First-principles data

CaSn2O5 [Cmcm] / r²SCAN / κ_lat along the highest-conductivity axis (T = 300 K, r²SCAN) 5.13 W/mK